Relaxed structures from a DFT study of Si on Ge's site next to interstitial F in Ge (Fd-3m)

They can include metastable forms and reference structures, such as a clean host or a free molecule. Learned potentials proposed many of the starting structures, and made any amorphous part.

A periodic cell (FGe255Si, charge +1), relaxed in HSE06:
257
Lattice="-11.372 11.372 11.372 11.372 -11.372 11.372 11.372 11.372 -11.372" pbc="T T T"
Ge 8.529 8.528 -8.529
Ge 7.107 7.107 -7.106
Ge 12.791 7.107 -7.107
Ge 9.952 9.961 -7.115
Ge 7.117 12.795 -7.115
Ge 8.527 5.687 -5.685
Ge 14.214 5.687 -5.686
Ge 5.686 8.529 -5.686
Ge 11.372 8.534 -5.693
Ge 8.531 11.374 -5.688
Ge 5.691 14.216 -5.693
Ge 7.105 4.264 -4.263
Ge 12.791 4.267 -4.265
Ge 9.951 7.112 -4.269
Ge 7.108 9.951 -4.266
Ge 4.268 12.794 -4.269
Ge 9.948 12.791 -4.258
Ge 8.53 2.845 -2.844
Ge 14.211 2.848 -2.842
Ge 5.68 5.685 -2.843
Ge 11.372 5.69 -2.846
Ge 2.841 8.523 -2.843
Ge 8.531 8.53 -2.847
Ge 5.687 11.374 -2.847
Ge 2.847 14.215 -2.846
Ge 12.794 1.431 -1.413
Ge 4.269 4.249 -1.413
Ge 9.953 4.265 -1.425
Ge 15.632 4.268 -1.423
Ge 7.11 7.107 -1.424
Ge 12.794 7.109 -1.425
Ge 4.264 9.954 -1.424
Ge 9.952 9.95 -1.422
Ge 7.107 12.795 -1.422
Ge 4.266 15.637 -1.425
Ge 1.424 18.476 -1.423
Ge 2.815 0.004 0
Ge 8.53 -0.001 0.002
Ge 14.211 0.001 0.004
Ge 5.704 2.847 0.003
Ge 11.371 2.847 0.003
Ge 17.048 2.838 -0.006
Ge 8.534 5.689 -0.004
Ge 14.213 5.688 -0.001
Ge 2.956 5.8 -0.013
Ge 0.003 8.547 0.003
Ge 11.375 8.53 -0.002
Ge 5.733 8.577 -0.01
Ge 2.845 11.378 -0.004
Ge 8.546 11.389 -0.004
Ge 0.003 14.214 0.003
Ge 5.687 14.218 -0.002
Ge 2.845 17.057 -0.001
F 0.676 3.523 0.673
Ge 7.106 -1.42 1.42
Ge 12.791 -1.422 1.424
Ge 21.241 1.341 1.377
Ge 4.269 1.43 1.406
Ge 9.953 1.419 1.422
Ge 15.632 1.42 1.424
Ge 7.121 4.269 1.426
Ge 12.795 4.263 1.42
Ge 18.465 4.261 1.418
Ge 9.955 7.107 1.417
Ge 1.426 9.964 1.426
Ge 7.136 9.979 1.426
Ge 4.263 12.799 1.417
Ge 1.42 15.638 1.42
Ge -1.423 18.476 1.424
Ge 1.418 21.309 1.418
Ge 4.346 7.189 1.452
Ge 1.829 4.672 1.829
Ge 8.527 -2.842 2.844
Ge 14.214 -2.843 2.843
Ge 0 0.004 2.816
Ge 5.68 0 2.842
Ge 11.372 -0.003 2.847
Ge 17.056 0 2.843
Ge 8.534 2.839 2.845
Ge 14.213 2.842 2.845
Ge 11.372 5.68 2.836
Ge 17.052 5.686 2.843
Ge -2.843 8.523 2.842
Ge 8.539 8.532 2.837
Ge -0.004 11.378 2.845
Ge 5.689 11.383 2.837
Ge -2.846 14.215 2.847
Ge 2.836 14.215 2.836
Ge -0.001 17.057 2.845
Ge 2.843 19.896 2.843
Ge 5.72 5.7 2.857
Ge 2.857 8.563 2.857
Ge 2.956 2.83 2.956
Ge -0.013 5.799 2.956
Ge 7.107 -4.262 4.264
Ge 12.791 -4.264 4.264
Ge 4.262 -1.423 4.262
Ge 9.951 -1.426 4.268
Ge 15.636 -1.422 4.266
Ge 1.406 1.43 4.269
Ge 7.11 1.419 4.264
Ge 12.794 1.419 4.266
Ge -1.413 4.249 4.269
Ge 4.345 4.296 4.345
Ge 9.955 4.261 4.264
Ge 15.635 4.263 4.265
Ge 7.13 7.12 4.277
Ge 12.797 7.095 4.251
Ge 1.452 7.189 4.345
Ge 9.957 9.948 4.255
Ge -1.424 9.954 4.264
Ge 4.277 9.973 4.277
Ge -4.269 12.794 4.268
Ge 1.417 12.799 4.264
Ge 7.104 12.8 4.255
Ge -1.425 15.637 4.266
Ge 4.251 15.64 4.251
Ge 8.529 -5.686 5.684
Ge 5.686 -2.843 5.686
Ge 11.372 -2.849 5.691
Ge 2.842 0 5.68
Ge 8.531 -0.004 5.687
Ge 14.216 -0.002 5.687
Ge 0.003 2.847 5.704
Ge 5.733 2.834 5.733
Ge 11.375 2.841 5.687
Ge -2.844 5.685 5.68
Ge 2.857 5.7 5.72
Ge 8.539 5.68 5.689
Ge 14.215 5.685 5.686
Ge -5.686 8.529 5.686
Ge 5.688 8.531 5.688
Ge 11.37 8.507 5.664
Ge -0.01 8.577 5.733
Ge -2.847 11.374 5.687
Ge 2.837 11.383 5.689
Ge 8.516 11.36 5.663
Ge -5.693 14.216 5.691
Ge -0.003 14.218 5.687
Ge 5.663 14.213 5.663
Ge 4.263 -4.262 7.107
Ge 9.952 -4.271 7.117
Ge 15.634 -4.267 7.106
Ge 1.42 -1.42 7.106
Ge 7.108 -1.423 7.108
Ge 12.792 -1.423 7.109
Ge 4.264 1.419 7.11
Ge 9.952 1.421 7.107
Ge -4.263 4.264 7.106
Ge 1.426 4.269 7.121
Ge 7.135 4.269 7.136
Ge 12.796 4.263 7.107
Ge -7.106 7.107 7.107
Ge -1.424 7.107 7.11
Ge 4.277 7.12 7.13
Ge 9.957 7.099 7.104
Ge 7.105 9.949 7.105
Ge 12.798 9.914 7.071
Ge -4.266 9.951 7.108
Ge 1.425 9.979 7.136
Ge -7.115 12.795 7.117
Ge -1.422 12.795 7.107
Ge 4.255 12.8 7.104
Ge 9.934 12.778 7.075
Ge 7.07 15.642 7.07
Ge 14.187 -8.529 8.533
Ge 5.684 -5.686 8.529
Ge 11.372 -5.713 8.533
Ge 2.844 -2.842 8.527
Ge 8.531 -2.845 8.531
Ge 0.002 -0.001 8.53
Ge 5.687 -0.004 8.531
Ge 11.374 0.001 8.528
Ge -2.844 2.845 8.53
Ge 2.845 2.839 8.534
Ge 8.545 2.839 8.545
Ge -5.685 5.687 8.527
Ge -0.004 5.689 8.534
Ge 5.689 5.68 8.539
Ge 11.376 5.682 8.53
Ge -8.529 8.528 8.529
Ge -2.847 8.53 8.531
Ge 2.837 8.532 8.539
Ge 8.516 8.507 8.516
Ge 11.337 11.302 8.459
Ge -5.688 11.374 8.531
Ge -0.004 11.389 8.546
Ge 5.663 11.36 8.516
Ge 8.458 14.181 8.458
Ge 9.868 -7.152 9.868
Ge 9.948 -1.415 9.948
Ge 12.794 1.424 9.947
Ge 9.934 9.919 9.934
Ge -4.259 12.791 9.948
Ge 7.075 12.778 9.934
Ge 7.117 -4.271 9.952
Ge 12.778 -4.26 9.959
Ge 4.268 -1.426 9.951
Ge 1.422 1.419 9.953
Ge 7.107 1.421 9.952
Ge -1.425 4.265 9.953
Ge 4.264 4.261 9.955
Ge 9.959 4.265 9.959
Ge -4.269 7.112 9.951
Ge 1.417 7.107 9.955
Ge 7.104 7.099 9.957
Ge 4.255 9.948 9.957
Ge -7.115 9.961 9.952
Ge -1.422 9.95 9.952
Si 11.074 -8.826 11.074
Ge 8.459 11.303 11.337
Ge 8.533 -5.713 11.372
Ge 5.691 -2.849 11.372
Ge 2.847 -0.003 11.372
Ge 8.528 0.001 11.374
Ge 0.003 2.847 11.371
Ge 5.687 2.841 11.375
Ge -2.846 5.69 11.372
Ge 2.836 5.68 11.372
Ge 8.53 5.682 11.376
Ge -5.693 8.534 11.372
Ge -0.002 8.53 11.375
Ge 5.664 8.507 11.37
Ge 11.366 8.519 11.366
Ge 4.263 -4.264 12.792
Ge 9.959 -4.26 12.778
Ge 1.424 -1.422 12.791
Ge 7.109 -1.423 12.793
Ge -1.413 1.431 12.794
Ge 4.266 1.419 12.794
Ge 9.947 1.424 12.794
Ge -4.265 4.267 12.791
Ge 1.42 4.263 12.795
Ge 7.107 4.262 12.796
Ge -7.107 7.107 12.792
Ge -1.425 7.109 12.794
Ge 4.251 7.095 12.797
Ge 7.071 9.914 12.798
Ge 8.533 -8.529 14.188
Ge 2.843 -2.843 14.214
Ge 0.004 0.001 14.211
Ge 5.687 -0.002 14.216
Ge -2.842 2.848 14.211
Ge 2.845 2.843 14.213
Ge -5.686 5.687 14.214
Ge -0.001 5.688 14.213
Ge 5.686 5.685 14.215
Ge 7.105 -4.267 15.634
Ge 4.266 -1.422 15.636
Ge 1.424 1.42 15.633
Ge -1.423 4.268 15.633
Ge 4.265 4.263 15.636
Ge -0.006 2.838 17.048
Ge 2.843 0 17.056
Ge 2.843 5.686 17.052
Ge 1.418 4.261 18.465
Ge 1.377 1.34 21.241

A periodic cell (FGe255Si, charge -1), relaxed in HSE06:
257
Lattice="-11.372 11.372 11.372 11.372 -11.372 11.372 11.372 11.372 -11.372" pbc="T T T"
Ge 12.794 9.944 -9.944
Ge 14.216 8.524 -8.524
Ge 12.794 7.103 -7.103
Ge 9.949 9.95 -7.109
Ge 8.526 5.688 -5.688
Ge 14.217 5.682 -5.682
Ge 11.371 8.528 -5.688
Ge 8.531 11.375 -5.687
Ge 5.689 14.217 -5.687
Ge 7.108 4.263 -4.263
Ge 12.796 4.259 -4.26
Ge 4.3 7.116 -4.259
Ge 9.949 7.106 -4.267
Ge 12.794 9.947 -4.268
Ge 7.112 9.955 -4.268
Ge 4.269 12.798 -4.268
Ge 2.845 2.824 -2.824
Ge 8.53 2.843 -2.843
Ge 14.213 2.834 -2.835
Ge 5.694 5.684 -2.832
Ge 11.372 5.687 -2.845
Ge 8.527 8.526 -2.845
Ge 5.686 11.372 -2.845
Ge 11.371 11.367 -2.849
Ge 5.681 17.057 -2.849
Ge 1.423 1.409 -1.409
Ge 7.109 1.42 -1.42
Ge 12.796 1.409 -1.409
Ge 18.484 1.426 -1.426
Ge 4.268 4.256 -1.417
Ge 9.952 4.266 -1.423
Ge 15.638 4.262 -1.42
Ge 7.113 7.104 -1.415
Ge 12.795 7.107 -1.422
Ge 4.261 9.947 -1.429
Ge 9.95 9.946 -1.426
Ge 1.418 12.799 -1.415
Ge 7.106 12.792 -1.423
Ge 4.259 15.636 -1.426
Ge 1.421 18.481 -1.422
Ge 2.843 -0.009 0.009
Ge 8.531 0 0
Ge 14.204 -0.024 0.024
Ge 19.894 -0.002 0.002
Ge 5.691 2.843 0.005
Ge 11.373 2.845 -0.004
Ge 17.056 2.836 0.002
Ge 2.844 5.686 -0.003
Ge 8.534 5.685 0.005
Ge 14.215 5.685 0
Ge 5.684 8.529 -0.002
Ge 11.373 8.529 -0.001
Ge 2.843 11.37 -0.002
Ge 8.529 11.367 -0.005
Ge -0.001 14.221 0.005
Ge 5.681 14.215 -0.005
Ge 2.842 17.059 -0.001
Ge -0.001 19.902 0
Ge 7.115 -1.425 1.425
Ge 18.469 -1.423 1.423
Ge 4.266 1.419 1.423
Ge 9.953 1.426 1.417
Ge 15.635 1.411 1.423
Ge 21.319 1.42 1.42
Ge 1.421 4.263 1.418
Ge 7.111 4.264 1.426
Ge 12.795 4.263 1.422
Ge 18.478 4.262 1.42
Ge 4.264 7.106 1.42
Ge 9.954 7.108 1.424
Ge 15.629 7.108 1.428
Ge 7.105 9.949 1.419
Ge 1.42 9.95 1.42
Ge -1.422 12.798 1.426
Ge 4.263 12.791 1.419
Ge 9.942 12.789 1.418
Ge 1.422 15.64 1.424
Ge 7.103 15.628 1.418
Ge -1.423 18.481 1.422
Ge 12.818 -1.47 1.47
Ge 8.54 -2.845 2.845
Ge 19.897 -2.843 2.842
Ge -0.001 0 2.842
Ge 5.688 -0.002 2.843
Ge 11.378 0.003 2.825
Ge 2.842 2.844 2.841
Ge 8.531 2.841 2.845
Ge 14.215 2.839 2.842
Ge 19.892 2.834 2.844
Ge -0.005 5.682 2.84
Ge 5.687 5.687 2.843
Ge 11.374 5.685 2.844
Ge -2.843 8.529 2.841
Ge 2.838 8.524 2.841
Ge 8.529 8.531 2.843
Ge 14.21 8.531 2.848
Ge 0.001 11.373 2.843
Ge 5.677 11.363 2.843
Ge -2.845 14.217 2.845
Ge 2.844 14.216 2.843
Ge 8.51 14.196 2.841
Ge -0.001 17.06 2.844
Ge 17.034 -0.024 2.854
Ge 14.069 -2.989 2.989
Ge 15.588 -1.47 4.239
Ge 7.11 -4.267 4.267
Ge 18.474 -4.263 4.263
Ge 4.266 -1.422 4.266
Ge 9.945 -1.386 4.256
Ge 1.421 1.422 4.263
Ge 7.1 1.427 4.267
Ge 12.794 1.416 4.263
Ge 18.466 1.409 4.262
Ge -1.427 4.259 4.262
Ge 4.261 4.268 4.264
Ge 9.953 4.264 4.265
Ge 15.636 4.263 4.262
Ge -4.264 7.107 4.263
Ge 1.417 7.103 4.263
Ge 7.108 7.109 4.265
Ge 12.789 7.109 4.269
Ge -1.418 9.947 4.264
Ge 4.257 9.944 4.263
Ge 9.949 9.954 4.265
Ge -4.259 12.786 4.267
Ge 1.423 12.794 4.265
Ge 7.095 12.781 4.263
Ge -1.423 15.639 4.265
Ge 4.268 15.635 4.265
Si 12.588 -4.47 4.469
F 11.563 -5.495 5.495
Ge 8.545 -5.68 5.679
Ge 14.295 -5.684 5.684
Ge 5.689 -2.842 5.685
Ge 11.374 -2.763 5.684
Ge 17.061 -2.825 5.679
Ge 2.842 0.001 5.684
Ge 8.518 0.008 5.688
Ge 14.233 0.003 5.679
Ge 0.001 2.845 5.685
Ge 5.681 2.849 5.686
Ge 11.374 2.84 5.684
Ge -2.841 5.687 5.685
Ge 2.842 5.688 5.687
Ge 8.531 5.687 5.685
Ge 14.214 5.685 5.684
Ge -5.685 8.529 5.684
Ge 0.002 8.528 5.687
Ge 5.685 8.53 5.687
Ge 11.367 8.532 5.69
Ge -2.838 11.367 5.686
Ge 2.843 11.371 5.687
Ge 8.528 11.374 5.689
Ge -5.678 14.204 5.688
Ge 0 14.217 5.685
Ge 5.688 14.214 5.689
Ge 7.115 -7.098 7.097
Ge 12.845 -7.112 7.112
Ge 4.268 -4.265 7.108
Ge 9.946 -4.213 7.112
Ge 7.103 -1.418 7.115
Ge 12.802 -1.386 7.113
Ge -1.42 1.423 7.105
Ge 4.26 1.426 7.108
Ge 9.949 1.423 7.108
Ge -4.263 4.266 7.105
Ge 1.42 4.267 7.108
Ge 7.109 4.267 7.106
Ge 12.792 4.264 7.105
Ge -1.419 7.106 7.108
Ge 4.264 7.109 7.109
Ge 9.945 7.11 7.112
Ge 15.633 7.108 7.104
Ge -4.261 9.946 7.108
Ge 1.423 9.95 7.109
Ge 7.106 9.952 7.11
Ge -7.104 12.789 7.115
Ge -1.42 12.795 7.106
Ge 4.265 12.792 7.11
Ge 8.535 -8.523 8.523
Ge 5.688 -5.69 8.53
Ge 11.378 -5.679 8.513
Ge 2.844 -2.843 8.528
Ge 8.51 -2.841 8.548
Ge 14.212 -2.845 8.518
Ge 5.681 0.005 8.529
Ge 11.37 0.008 8.54
Ge -2.843 2.843 8.528
Ge 2.84 2.845 8.53
Ge 8.529 2.844 8.529
Ge 14.212 2.841 8.527
Ge 0.002 5.688 8.532
Ge 5.689 5.687 8.527
Ge 11.373 5.687 8.527
Ge -8.53 8.531 8.528
Ge -2.841 8.526 8.53
Ge 2.843 8.529 8.533
Ge 8.52 8.527 8.537
Ge -5.681 11.367 8.529
Ge 0.001 11.375 8.527
Ge 5.684 11.37 8.535
Ge 9.96 -7.097 9.942
Ge 12.791 -4.267 9.947
Ge 1.418 1.414 9.944
Ge -1.423 4.263 9.949
Ge 4.269 4.268 9.946
Ge 9.952 4.267 9.949
Ge -4.272 7.104 9.944
Ge -1.419 9.955 9.946
Ge 7.095 -4.263 9.963
Ge 4.263 -1.42 9.952
Ge 9.942 -1.418 9.955
Ge 7.106 1.423 9.952
Ge 1.422 7.109 9.955
Ge 7.094 7.11 9.963
Ge -7.106 9.949 9.952
Ge 4.263 9.949 9.961
Ge 9.948 9.952 9.952
Ge 11.368 -8.53 11.369
Ge 8.528 -5.69 11.369
Ge 5.677 -2.843 11.381
Ge 11.372 -2.842 11.369
Ge 2.843 0.002 11.373
Ge 8.529 0.005 11.377
Ge -0.002 2.832 11.363
Ge 5.686 2.845 11.372
Ge -2.854 5.684 11.363
Ge 2.861 5.692 11.369
Ge 8.531 5.687 11.368
Ge -5.684 8.529 11.373
Ge 0.006 8.547 11.369
Ge 5.662 8.518 11.396
Ge 9.949 -4.265 12.79
Ge 1.42 -1.42 12.794
Ge 7.105 -1.42 12.795
Ge 4.261 1.429 12.797
Ge 1.43 4.259 12.757
Ge 7.112 4.268 12.789
Ge -7.106 7.106 12.794
Ge -1.427 7.116 12.758
Ge 4.216 7.132 12.842
Ge 0.002 5.688 14.134
Ge 5.685 -5.687 14.214
Ge 0 0.003 14.214
Ge 5.684 0.002 14.215
Ge 2.84 2.854 14.217
Ge -5.683 5.686 14.213
Ge 5.689 5.692 14.197
Ge 4.264 -1.42 15.638
Ge 1.419 1.425 15.639
Ge -1.426 4.26 15.585
Ge 4.3 4.259 15.628
Ge 2.844 0.003 17.057
Ge 0.006 2.859 17.051
Ge 1.421 -1.418 18.48
Ge -1.412 1.429 18.469
Ge -0.004 0.002 19.902

A periodic cell (FGe255Si, charge +1), relaxed in r2SCAN:
257
Lattice="-11.3521 11.3521 11.3521 11.3521 -11.3521 11.3521 11.3521 11.3521 -11.3521" pbc="T T T"
Ge 7.093 7.094 -7.094
Ge 12.768 7.094 -7.095
Ge 9.933 9.943 -7.103
Ge 7.104 12.772 -7.103
Ge 8.511 5.676 -5.675
Ge 14.188 5.676 -5.677
Ge 5.675 8.513 -5.676
Ge 11.351 8.519 -5.683
Ge 8.515 11.354 -5.678
Ge 7.092 4.255 -4.256
Ge 12.768 4.259 -4.258
Ge 9.932 7.098 -4.262
Ge 7.094 9.933 -4.259
Ge 9.929 12.768 -4.251
Ge 8.514 2.839 -2.84
Ge 14.185 2.842 -2.837
Ge 5.668 5.674 -2.839
Ge 11.351 5.679 -2.842
Ge 17.025 5.675 -2.839
Ge 8.515 8.514 -2.843
Ge 5.676 11.353 -2.843
Ge 2.841 14.189 -2.842
Ge 2.837 19.864 -2.839
Ge 12.771 1.427 -1.411
Ge 4.259 4.241 -1.41
Ge 9.934 4.257 -1.423
Ge 15.604 4.259 -1.421
Ge 7.097 7.094 -1.422
Ge 12.77 7.096 -1.423
Ge 4.255 9.935 -1.422
Ge 9.933 9.932 -1.42
Ge 7.093 12.772 -1.42
Ge 4.257 15.609 -1.423
Ge 1.421 18.443 -1.421
Ge 2.809 0.004 -0.001
Ge 8.514 -0.002 0.001
Ge 14.185 0 0.004
Ge 5.693 2.841 0.003
Ge 11.35 2.841 0.003
Ge 17.017 2.832 -0.006
Ge 8.518 5.678 -0.005
Ge 14.187 5.677 -0.001
Ge 2.948 5.787 -0.011
Ge 0.002 8.531 0.003
Ge 11.354 8.514 -0.003
Ge 5.723 8.561 -0.01
Ge 2.839 11.357 -0.005
Ge 8.53 11.368 -0.004
Ge 0.002 14.188 0.003
Ge 5.675 14.192 -0.003
Ge 2.839 17.026 -0.001
F 0.673 3.516 0.674
Ge 7.092 -1.418 1.418
Ge 12.768 -1.421 1.421
Ge 21.203 1.338 1.373
Ge 4.259 1.427 1.403
Ge 9.934 1.415 1.419
Ge 15.604 1.417 1.421
Ge 7.107 4.261 1.423
Ge 12.771 4.255 1.417
Ge 18.432 4.252 1.415
Ge 9.937 7.093 1.414
Ge 15.607 7.095 1.417
Ge 4.337 7.176 1.449
Ge 1.422 9.946 1.423
Ge 7.122 9.961 1.423
Ge 4.255 12.775 1.414
Ge 1.416 15.61 1.417
Ge -1.422 18.443 1.421
Ge 4.256 18.446 1.417
Ge 1.414 21.271 1.415
Ge 1.828 4.666 1.829
Ge 8.511 -2.837 2.838
Ge 14.188 -2.839 2.838
Ge -0.001 0.004 2.81
Ge 5.668 -0.001 2.836
Ge 11.351 -0.004 2.842
Ge 17.025 -0.001 2.838
Ge 8.518 2.833 2.84
Ge 14.187 2.837 2.839
Ge 11.351 5.668 2.831
Ge 17.021 5.676 2.838
Ge 8.524 8.517 2.831
Ge -0.005 11.357 2.84
Ge 5.678 11.362 2.831
Ge -2.843 14.189 2.842
Ge 2.83 14.19 2.831
Ge -0.002 17.026 2.839
Ge -2.84 19.864 2.838
Ge 2.837 19.86 2.838
Ge 2.948 2.826 2.949
Ge 5.709 5.69 2.852
Ge -0.012 5.787 2.949
Ge 2.851 8.548 2.852
Ge 12.773 7.081 4.243
Ge 9.939 9.929 4.247
Ge 7.091 12.777 4.247
Ge 4.242 15.612 4.243
Ge 7.093 -4.256 4.256
Ge 12.768 -4.257 4.256
Ge 4.253 -1.422 4.254
Ge 9.932 -1.425 4.26
Ge 15.607 -1.42 4.258
Ge 1.402 1.427 4.26
Ge 7.097 1.416 4.256
Ge 12.77 1.415 4.258
Ge -1.411 4.241 4.26
Ge 4.337 4.287 4.338
Ge 9.937 4.252 4.256
Ge 15.607 4.254 4.257
Ge 7.117 7.107 4.269
Ge 1.449 7.176 4.338
Ge -1.423 9.935 4.256
Ge 4.268 9.955 4.269
Ge 1.413 12.775 4.256
Ge -1.423 15.609 4.258
Ge 5.675 -2.839 5.675
Ge 11.351 -2.845 5.681
Ge 2.835 -0.001 5.669
Ge 8.515 -0.005 5.677
Ge 14.19 -0.003 5.677
Ge 0.002 2.841 5.694
Ge 5.722 2.828 5.723
Ge 11.354 2.835 5.676
Ge 17.032 2.838 5.669
Ge -2.839 5.674 5.669
Ge 2.851 5.69 5.71
Ge 8.524 5.669 5.679
Ge 14.189 5.674 5.676
Ge -5.677 8.513 5.675
Ge 5.677 8.515 5.678
Ge 11.349 8.491 5.653
Ge -0.011 8.561 5.723
Ge 8.5 11.339 5.653
Ge -2.843 11.353 5.677
Ge 2.831 11.362 5.679
Ge -0.004 14.192 5.676
Ge 5.652 14.187 5.653
Ge 4.255 -4.256 7.094
Ge 9.933 -4.265 7.105
Ge 15.605 -4.261 7.093
Ge 1.417 -1.418 7.093
Ge 7.094 -1.422 7.095
Ge 12.769 -1.422 7.096
Ge 4.255 1.416 7.098
Ge 9.933 1.418 7.094
Ge 15.612 1.419 7.09
Ge -4.257 4.255 7.093
Ge 1.422 4.261 7.108
Ge 7.122 4.26 7.123
Ge 12.772 4.254 7.094
Ge -7.094 7.094 7.094
Ge -1.423 7.094 7.098
Ge 4.268 7.107 7.117
Ge 9.939 7.085 7.091
Ge -4.26 9.933 7.095
Ge 7.092 9.93 7.093
Ge 12.775 9.895 7.057
Ge 1.422 9.961 7.123
Ge -7.103 12.772 7.105
Ge -1.421 12.772 7.094
Ge 4.247 12.777 7.091
Ge 9.916 12.754 7.062
Ge 7.056 15.613 7.057
Ge 11.317 11.281 8.443
Ge 8.442 14.155 8.443
Ge 14.161 -8.515 8.518
Ge 11.351 -5.705 8.518
Ge 2.837 -2.837 8.511
Ge 8.515 -2.841 8.516
Ge 14.187 -2.845 8.514
Ge 0.001 -0.002 8.515
Ge 5.676 -0.005 8.515
Ge 11.353 0 8.512
Ge -2.841 2.839 8.515
Ge 2.839 2.833 8.519
Ge 8.529 2.833 8.53
Ge -5.676 5.676 8.511
Ge -0.005 5.678 8.519
Ge 5.678 5.669 8.524
Ge 11.355 5.671 8.515
Ge -2.843 8.514 8.515
Ge 2.831 8.517 8.524
Ge 8.5 8.491 8.501
Ge 5.652 11.339 8.501
Ge -5.679 11.354 8.516
Ge -0.005 11.368 8.53
Ge 9.85 -7.142 9.851
Ge 7.104 -4.265 9.934
Ge 12.754 -4.254 9.942
Ge 4.26 -1.425 9.933
Ge 9.929 -1.414 9.93
Ge 1.418 1.415 9.935
Ge 7.093 1.418 9.934
Ge 12.77 1.421 9.93
Ge -1.423 4.257 9.935
Ge 4.255 4.252 9.938
Ge 9.941 4.257 9.941
Ge -4.263 7.098 9.933
Ge 1.413 7.093 9.938
Ge 7.091 7.085 9.939
Ge -7.103 9.943 9.934
Ge -1.421 9.932 9.934
Ge 4.246 9.929 9.939
Ge 9.916 9.9 9.916
Ge -4.252 12.768 9.93
Ge 7.061 12.754 9.916
Si 11.053 -8.811 11.054
Ge 5.652 8.491 11.35
Ge 11.345 8.503 11.346
Ge 8.443 11.281 11.318
Ge 8.517 -5.705 11.351
Ge 5.68 -2.845 11.352
Ge 2.841 -0.004 11.351
Ge 8.511 0 11.354
Ge 0.002 2.841 11.351
Ge 5.675 2.835 11.355
Ge -2.843 5.679 11.351
Ge 2.83 5.669 11.352
Ge 8.514 5.671 11.356
Ge -5.684 8.519 11.352
Ge -0.004 8.514 11.355
Ge 9.941 -4.254 12.755
Ge 1.42 -1.421 12.768
Ge 7.096 -1.422 12.77
Ge -1.411 1.427 12.771
Ge 4.257 1.415 12.771
Ge 9.929 1.421 12.771
Ge -4.259 4.259 12.768
Ge 1.416 4.255 12.772
Ge 7.093 4.254 12.773
Ge -1.423 7.096 12.771
Ge 4.243 7.081 12.774
Ge 7.057 9.895 12.776
Ge 8.517 -8.515 14.162
Ge 2.837 -2.839 14.189
Ge 8.513 -2.845 14.188
Ge 0.003 0 14.185
Ge 5.676 -0.003 14.19
Ge -2.838 2.842 14.185
Ge 2.839 2.837 14.188
Ge -5.677 5.676 14.188
Ge -0.002 5.677 14.188
Ge 5.675 5.674 14.19
Ge 7.092 -4.261 15.606
Ge 4.258 -1.42 15.608
Ge 1.421 1.417 15.605
Ge 7.089 1.419 15.613
Ge -1.422 4.259 15.605
Ge 4.256 4.254 15.608
Ge 2.837 -0.001 17.026
Ge -0.007 2.832 17.018
Ge 5.668 2.838 17.033
Ge -2.84 5.675 17.026
Ge 2.837 5.675 17.022
Ge 1.414 4.252 18.433
Ge 1.372 1.338 21.204
